DFT results

crystal & space group & method & ρ [g/cm³] & ΔE vs. competing phases [meV atom⁻¹] & cohesive energy [eV per atom] & DOS(EF) [per eV per atom] \\
\hline
ZnLaGe & P63/mmc & r2SCAN & 6.62 & 8 & 3.89 & 0.61 \\
La2PtSn6 & Cmmm & r2SCAN & 7.95 & 13 & 4.33 & 0.37 \\